Calculated properties

According to r2SCAN+rVV10, Sc5SeP4 (space group R-3m, No. 166) has an E_form of -1.81 eV per atom.
According to r2SCAN+rVV10, SrSiOSe2 (space group P212121) has an E_form of -2.05 eV per atom.
According to GAM, Zr4C2AsSe (space group P-6m2) has an E_form of -0.55 eV per atom.
According to PET-OMat-S (machine-learned potential), NCl (space group F-43m) (remark: doubtful: it includes the strain energy of another functional's geometry) has an E_form of 2.46 eV per atom.
According to MACE-MPA-0 (machine-learned potential), Sr4AgCu3 (space group Pmm2, No. 25) has an E_form of -0.14 eV per atom.
According to MACE-MPA-0 (machine-learned potential), BaLaNaS3 (space group Cmcm) has an E_form of -1.81 eV per atom.
At the SCAN level, Na3LaCl6 (space group R3, No. 146) (remark: doubtful: it includes the strain energy of another functional's geometry) shows an E_form of -2.34 eV per atom.
At the vdW-DF3-opt2 level, Tl2NbBr2I4 (space group I4/mmm, No. 139) shows an E_form of -0.95 eV per atom.
According to WC, lithium aluminum selenide (space group Aem2, No. 39) (remark: doubtful: it includes the strain energy of another functional's geometry) has an E_form of -1.06 eV per atom.
At the r2SCAN-L level, CoCuO4 (space group Cmmm, No. 65) (remark: doubtful: it includes the strain energy of another functional's geometry) shows an E_form of -0.70 eV per atom.
At the DFT-PBEsol level, Ta2W3N5 (space group Amm2, No. 38) shows an E_form of -0.72 eV per atom.
At the AM05 level, NbRh7 (space group Fm-3m, No. 225) shows an E_form of -0.24 eV per atom.
At the MACE-MPA-0 (machine-learned potential) level, Ti2Mg3Al3 (space group Pmmm, No. 47) shows an E_form of -0.16 eV per atom.
According to AM05, Pt3Ni3Ge4 (space group Cm) (remark: doubtful: it includes the strain energy of another functional's geometry) has an E_form of -0.40 eV per atom.
According to DFT-PBEsol, Ba2Au3Se2Te2 (space group I4/mmm, No. 139) has an E_form of -0.65 eV per atom.
According to DFT-PBEsol, CaCdGa3 (space group I-4m2) has an E_form of -0.36 eV per atom.